Simulation summary

Compound, Symmetry, System, Method, Remark, Result
ferroelectric LN, R3c, Ni_{i}, r²SCAN with HSE06 band edges, a lower state may be missing, zero-phonon line energy E_ZPL for capture of an electron by the defect with charge +4 3.09 eV; relaxation energy for electron capture in charge state +4 1.02 eV; mean phonon energy ħω for electron capture at q = +4 67 meV; Huang–Rhys factor (lower bound) for electron capture in the +4 charge state 15.2; classical electron capture barrier ΔE_b (initial charge +4) 1.04 eV; photoluminescence linewidth at 300 K for recombination of a conduction-band electron with the defect in charge state +4 0.67 eV
alpha-quartz silicon dioxide, P3_221, Cu_{Si}, r²SCAN with HSE06 band edges, an unsure finite-size correction; this method missed its lab check on levels, "zero-phonon energy for hole capture at a centre of charge -2 4.93 eV; d_FC (hole capture, initial charge state -2) 0.90 eV; average phonon energy for hole capture in charge state -2 94 meV; lower limit of the Huang-Rhys parameter for hole capture at q = -2 9.5; classical energy barrier for hole capture by multiphonon emission at charge -2 4.52 eV; full width at half maximum of the emission band at 300 K for hole capture at charge -2 0.70 eV"
rhombohedral molybdenum(IV) sulfide, -, Ta_{i}, HSE06, a lower state may be missing; a less sure level; this method missed its lab check on levels, zero-phonon line energy E_ZPL for capture of an electron by the defect with charge +3 0.89 eV; relaxation energy for electron capture in charge state +3 0.10 eV; mean phonon energy ħω for electron capture at q = +3 25 meV; Huang–Rhys factor (lower bound) for electron capture in the +3 charge state 3.8; classical electron capture barrier ΔE_b (initial charge +3) 1.66 eV; peak emission energy E_em for electron capture at charge +3 (if radiative) 0.80 eV
zinc-blende indium(III) phosphide, -, K_{In}, DD-RSH-CAM, a charge may not be stable; not converged with the cell's size, "zero-phonon energy for hole capture at a centre of charge -1 0.80 eV; d_FC (hole capture, initial charge state -1) 0.86 eV; average phonon energy for hole capture in charge state -1 10 meV; lower limit of the Huang-Rhys parameter for hole capture at q = -1 89.0; classical energy barrier for hole capture by multiphonon emission at charge -1 0.00 eV"
anatase (titania), -, Ag_{i}, HSE06, a lower state may be missing; this method missed its lab check on levels, zero-phonon line energy E_ZPL for capture of an electron by the defect with charge +3 1.94 eV; relaxation energy for electron capture in charge state +3 1.22 eV; mean phonon energy ħω for electron capture at q = +3 74 meV; Huang–Rhys factor (lower bound) for electron capture in the +3 charge state 16.4; classical electron capture barrier ΔE_b (initial charge +3) 0.11 eV
C-type yttrium(III) oxide, -, "Nb_{Y}, substitutional site 8a, coordination number 6 with O ligands, mean bond length at the site 2.28 Å", r²SCAN with HSE06 band edges, -, "zero-phonon energy for hole capture at a centre of charge +1 3.69 eV; d_FC (hole capture, initial charge state +1) 1.06 eV; average phonon energy for hole capture in charge state +1 67 meV; lower limit of the Huang-Rhys parameter for hole capture at q = +1 15.8; classical energy barrier for hole capture by multiphonon emission at charge +1 1.63 eV; full width at half maximum of the emission band at 300 K for hole capture at charge +1 0.68 eV"
wurtzite AlN, P63mc, Mo on Al's site, HSE06, -, "zero-phonon energy for hole capture at a centre of charge 0 3.76 eV; d_FC (hole capture, initial charge state 0) 0.75 eV; average phonon energy for hole capture in charge state 0 88 meV; lower limit of the Huang-Rhys parameter for hole capture at q = 0 8.5; classical energy barrier for hole capture by multiphonon emission at charge 0 3.01 eV; luminescence peak if a centre of charge 0 captures a hole radiatively 3.01 eV"
wurtzite cadmium(II) sulfide, P6_3mc, Sn_{Cd}, DD-RSH-CAM, a charge may not be stable, "zero-phonon energy for hole capture at a centre of charge +1 1.91 eV; d_FC (hole capture, initial charge state +1) 0.67 eV; average phonon energy for hole capture in charge state +1 35 meV; lower limit of the Huang-Rhys parameter for hole capture at q = +1 19.3; classical energy barrier for hole capture by multiphonon emission at charge +1 0.58 eV; luminescence peak if a centre of charge +1 captures a hole radiatively 1.24 eV"